{"compound": "isolated slab with 5 metal-atom layers built from bulk Fm-3m ZrO2 in the (111) orientation", "system": "with 2 H2O taken up on each face per 45 Å² cell", "method": "r2SCAN+rVV10", "remark": "not checked against measurements; the film left that phase as it relaxed, and what it became depends on the search", "excess energy per surface area (mean of both faces, relative to the crystal and free H2O at 0 K) [J/m²]": 0.112, "energy relative to the bulk monoclinic (P21/c) phase and free H2O at 0 K [meV per cation]": 169.3}
{"compound": "substrate-free Hf0.5Zr0.5O2 film with a thickness of 10 cation layers, cut parallel to the (111) plane of the polar Pca21 crystal", "system": "polar axis c, Hf and Zr in alternate planes, bare", "method": "LDA on r2SCAN+rVV10 geometries", "remark": "not checked against measurements; includes the effect of the field from its faces' net charge", "excess energy per surface area (mean of both faces, relative to the crystal) [J/m²]": 1.744, "energy relative to the bulk monoclinic (P21/c) phase [meV per cation]": 290.4}